Formula; Functional; Remark; Thermochemical onset at 0 K [eV]
gas-phase dissociative ionization e⁻ + MoO(OMe) → MoO + OCH3⁺ (rearranged) + 2 e⁻; B2GP-PLYP-D3(BJ)//ωB97X-D3(BJ); not checked against measurements; 11.82